Simulation summary

[r2SCAN] amorphous InGaZnO4 (cooled at 3 K/ps), Ga atom (bonded to 5 O; 3.41 Å from the defect) at interstitial H (charge -1; as H on metal; nearest metals Zn at 1.6 Å, Zn at 1.8 Å, Ga at 2.8 Å, Ga at 3.0 Å and In at 3.1 Å) (remark: such values missed their lab check; a learned potential made the glass; usually not the lowest form at this charge): quadrupole coupling C_Q of ⁷¹Ga = 11.2 MHz, field-gradient asymmetry η = 0.75